Simulation summary

ωB97X-D3(BJ) gives the activated complex through which HfI4 and SiH2Cl2 exchange ligands in the gas phase to form HfHI3 and SiHCl2I (along the singlet reaction coordinate) a Si···I separation in the nascent bond of 2.67 Å and a MBO(Si···I) for the bond being formed of 0.73.